Simulation summary

formula & system & theory & remark & Ga 1s binding energy shift in the initial-state approximation, relative to the Ga mean in the pristine film [eV] & initial-state ΔBE(Ga 1s) vs. the same atom without the defect [eV] \\
\hline
amorphous InGaZnO$_4$ & Ga atom (bonded to 4 O; 2.86 Å from the defect) at interstitial H (charge +1; as a hydroxyl; nearest metals Ga at 2.5 Å, Ga at 2.6 Å, In at 2.6 Å, Ga at 2.9 Å and Zn at 3.1 Å) & r²SCAN & not checked against measurements; a learned potential made the glass; without the cell's charged background, about 0.2 eV higher per unit of positive charge; with the core hole its sign may differ & -0.26 & 0.09 \\